First-principles data

hybrid DFT (HSE06) gives CuNaO in I4/mmm a calculated smallest direct gap of 2.81 eV.
DFT-PBE predicts that MnK2O2 in Ibam has a largest site-resolved magnetic moment of 3.54 μB, a saturation magnetization of 0.00 T and an energetic preference for ferromagnetism over the lowest-lying alternative ordering of -319 meV per magnetic atom.
derived from the filling of voids (a learned potential's choice of filling) predicts that CrCuO4 in I-4 (element: Li) has a gravimetric capacity when filled with Li of 144 mAh/g.
r²SCAN+rVV10 predicts that Th6Cs7Cl31 in R-3 has a crystal density of 4.37 g/cc, an E_hull (compound itself excluded from the hull) of 24 meV atom⁻¹ and a cohesive energy of the solid of 4.46 eV/atom.
r²SCAN+rVV10 gives Gd2CBr2 in R-3m a magnetic moment of 2.80 μB/atom.
DFT (r2SCAN) gives MgLi2O2 in P2_1/c a magnetic moment of 0.00 μB/atom.
As measured, Cs2Te (Pnma) has a band gap of 3.3 eV. hybrid DFT (HSE06) predicts that Cs2Te in P4_2/mnm has a calculated energy band gap of 1.97 eV.
r²SCAN+rVV10 gives Au3Hf5B in P6_3/mcm a crystal density of 15.30 g/cc, an E_hull (compound itself excluded from the hull) of 34 meV atom⁻¹, a cohesive energy of the solid of 6.26 eV/atom and a total density of states (TDOS) at E_F of 0.63 per eV per atom.
r²SCAN+rVV10 predicts that Al2Zn3Sb2Te3 in C2 has a magnetic moment of 0.00 μB/atom.
DFT-PBE predicts that DyPtAuIn in P4/nmm has a modulus of rigidity of 12.8 GPa and an E-modulus of 37 GPa.
optB86b-vdW predicts that (PHI3)(PO2I2) in P1 has a magnetic moment of 0.00 μB/atom.
r²SCAN+rVV10 gives LiSbF6 in R-3 a cell volume per atom of 12.0 Å³/atom.